Calculated properties

monoclinic Al₂GaIn₂N₆Sc [Cm] was studied in PET-OMAD-S (machine-learned potential), where its bulk modulus equals 162 GPa.

Within DFT (PBEsol), V_P[0] in c-boron phosphide (54-atom supercell) is found to have a calculated widest gap near the Fermi level of 0.727 eV and a calculated gap between filled and empty levels of 0.000 eV. Measurements on undoped BP (F-43m) find a band gap of 2.1 eV.

Within PBE+D3(BJ), the (010) surface of InGaAlSb3 [Imm2] (8.9 Å film) (remark: doubtful: it includes the strain energy of another functional's geometry) is found to have a surface energy of 0.63 J/m².

A (0 1 0)-oriented surface of orthorhombic GaN₃Sc₂ [Immm] (film thickness 9.0 Å) was studied in DFT (PBEsol) (remark: doubtful: it includes the strain energy of another functional's geometry), where its surface energy equals 1.21 J/m².

Al_Si (site 2 of 3) in trigonal C₂Ge₃Si₃ [P3m1] (site fraction 1/12) was studied in DFT (PBE), where its density of states within about 0.4 eV of the Fermi level equals 0.206 states/eV per atom.

rhombohedral AsCdHgI [R3m] was studied in DFT (LDA), where its lattice constant a equals 4.448 Å, its lattice constant c equals 22.28 Å, its density equals 6.720 g/cm³, its mean distance to the nearest neighbour equals 2.643 Å and its shortest distance between two atoms equals 2.530 Å.

orthorhombic Cd₃S₂Se₂Zn [Fmm2] was studied in PET-OMat-S (machine-learned potential), where its volume equals 26.3 Å³ per atom.

Within WC, V_P[0] (site 4 of 4) in trigonal AlAs₂Ga₅P₄ [P3m1] (36-atom supercell) (remark: doubtful) is found to have a net spin moment of the cell of 0.250 μB and a largest spin moment on one atom of 0.022 μB.